Simulation summary

* ordered Cs0.5Rb0.5LaO2 (P-6m2, No. 187), ε_biax = -1.5% in the (0001) plane: r2SCAN static dielectric constant κ 17.4
* SmYO2Br2 (Imma): rVV10 magnetic moment 0.83 μB/atom
* N5 Ta1 Ti2 W2 (P3m1, No. 156): LDA density of states within about 0.2 eV of the Fermi energy 0.388 states/eV per atom
* ordered Si0.25Ge0.75 (R3m, No. 160), ε_biax = +3% in the (0001) plane: Tersoff (force field) average volume per atom 23.0 Å^3/atom
* monoclinic hafnium oxide, ε_biax = +2% in the (010) plane: PET-OMat-S (machine-learned potential) strain energy 8.827 meV atom⁻¹, ⟨σ∥⟩ (tension positive) 6.146 GPa
* barium azide (P21/m, No. 11): HSE06 (remark: doubtful: two programs disagree under PBEsol) ΔHf -0.10 eV atom⁻¹ [experimental value: formation enthalpy = -22.3 kJ/mol (298.15 K)]
* Ag1 Cu3 Y1 Zn2 (Fmm2, No. 42): AM05 (remark: doubtful: it includes the strain energy of another functional's geometry) ΔHf -0.19 eV atom⁻¹
* Li2CdSnSe4 (I-42m): HISS calculated band-gap energy 2.66 eV [experimental value: Li2CdSnSe4 (orthorhombic): band gap = 2.2 eV]
* Mo2 Rh1 Ti3 (P4/mmm, No. 123): rSCAN (remark: doubtful: it includes the strain energy of another functional's geometry) ΔHf -0.37 eV atom⁻¹
* As4 Mg2 Pb1 Si1 (I-4, No. 82): SevenNet-l3i5 (machine-learned potential) GH 15.51 GPa, polycrystalline Young's modulus (Hill) 42.19 GPa, C11 65.02 GPa, C12 44.29 GPa, C13 42.71 GPa, C33 63.62 GPa
* Cd6 Mg1 Te7 (R3m, No. 160): r2SCAN minimum optical phonon frequency ω_min at the Γ point (imaginary modes negative) 16.60 cm^-1, isotropic average of the lattice thermal conductivity tensor at 300 K 4.497 W m⁻¹ K⁻¹, lattice thermal conductivity κ⊥ (normal to c) at 300 K 4.741 W m⁻¹ K⁻¹, c-axis lattice thermal conductivity at 300 K 4.009 W m⁻¹ K⁻¹, isotopically pure lattice thermal conductivity κ_pure at 300 K, averaged over x, y and z 4.572 W m⁻¹ K⁻¹
* gold(III) phosphate (I-4, No. 82): PET-MAD-S 1.6 (machine-learned potential) C44 36.08 GPa, νH 0.208, longitudinal wave velocity of the polycrystalline aggregate 4.513 km s⁻¹, transverse sound velocity vt of the polycrystalline aggregate 2.739 km s⁻¹, Debye temperature ΘD from the average sound velocity 389.6 K
* As2 Au1 Ba1 (Cmcm, No. 63): PBEsol ΔHf -0.70 eV atom⁻¹
* Li1 Mg1 O3 Tl1 (Imm2, No. 44): PET-OMat-S (machine-learned potential) average volume per atom 11.6 Å^3/atom
* Hf3TaN3 (R3m): optB86b-vdW density of states within about 0.2 eV of the Fermi energy 0.462 states/eV per atom
* Eu3 Mg1 Se2 Te2 (R3m, No. 160): PBEsol magnetic moment 2.62 μB/atom